crystal & symmetry & system & theory & remark & work function [eV] \\
\hline
MgNbCo2 & - & (110) film, about 11 Å thick, with Ga for the outermost Mg & HSE & doubtful & 4.2 \\
Ta6Al7 & - & (10-11) film, about 13 Å thick, with Si for the outermost Al & HISS & - & 3.9 \\
IrBiSb(100) surface & P2$_{1}$/c & film 6.1 angstroms in thickness & rev-vdW-DF2 & - & 4.4 \\
SrCaNi$_{3}$(11$\bar{2}$0) surface & P3m1 & film 6.0 angstroms in thickness & r²SCAN & - & 3.0 \\